| formula | symmetry | system | theory | on-site spring constant k_min of fluorine in the most compliant direction [eV/Å²] | intermediate principal value of the onsite force-constant tensor Φii of the fluorine atom [eV/Å²] | on-site IFC of F (stiffest axis) [eV/Å²] |
|---|---|---|---|---|---|---|
| C | Fd-3m | F on C's site, charge +2, 1 unpaired electron | r2SCAN | 8.5 | 9.0 | 11.4 |